{"formula": "HfZrNb2Si2", "sg": "I4mm", "xc": "hybrid DFT (HSE06)", "remark": "without LO-TO splitting", "highest phonon wavenumber at q = 0 (without LO–TO splitting) [cm^-1]": 362}